Computed values

Within LDA, ordered Sn0.5Si0.5HfO4 (Cmmm) is found to have a formation energy per atom of -3.17 eV/atom.
Within r²SCAN+SOC, CaInAlGe2 (P3m1) is found to have a formation energy per atom of -0.39 eV/atom.
Al2CoRu (Cmmm) was studied in PBEsol, where its formation energy per atom equals -0.63 eV/atom.
Within PET-OMat-S (machine-learned potential), Se8Sn3Zn5 (R-3m) is found to have a formation energy per atom of -0.39 eV/atom.
Within HSE06, C4Hf3Mo (Pm-3m) (remark: doubtful: it includes the strain energy of another functional's geometry) is found to have a formation energy per atom of -0.75 eV/atom.
ordered ZnS0.25Se0.25Te0.5 (Cm) was studied in PET-OMat-S (machine-learned potential), where its formation energy per atom equals -0.57 eV/atom.
Within optB86b-vdW, Al3NP2 (C222) (remark: doubtful: it includes the strain energy of another functional's geometry) is found to have a formation energy per atom of -0.77 eV/atom.
ordered PbSe0.75Te0.25 (Cmmm) was studied in MACE-MPA-0 (machine-learned potential), where its formation energy per atom equals -0.53 eV/atom.